Calculated properties

Cu3Au3Zn in P63/m by DFT (r2SCAN) → volume per atom 14.5 A^3/atom